Simulation summary

At the DFT (PBEsol) level, Ni replacing C (Ni_C) in 4H-SiC (P63mc) (polytype 4H, site C(k), defect charge +2, Ni off-site after relaxation, similar to interstitial + adjacent vacancy) (remark: from a small supercell, whose images affect the defect strongly) shows a distance from Ni to C (the nearest C among the neighbors of Ni and of its starting site) of 2.10 Å, a stretching force constant between Ni and C (the nearest C among the neighbors of Ni and of its starting site) of 4.5 eV/Å², a distance from Ni to C (the 2nd to 3rd nearest C among the neighbors of Ni and of its starting site) of 2.12 Å, a stretching force constant between Ni and C (the 2nd to 3rd nearest C among the neighbors of Ni and of its starting site) of 3.9 eV/Å², a distance from Ni to Si (the 2 nearest Si among the neighbors of Ni and of its starting site) of 2.13 Å and a stretching force constant between Ni and Si (the 2 nearest Si among the neighbors of Ni and of its starting site) of 10.3 eV/Å².
At the hybrid DFT (HSE06) level, a Ni interstitial defect (Ni_i) in cubic diamond (C) (electrically neutral) (remark: from a small supercell, whose images affect the defect strongly) shows a distance from Ni to C (the 3 nearest C) of 1.71 Å and a distance from Ni to C (the 4th to 6th nearest C) of 1.74 Å.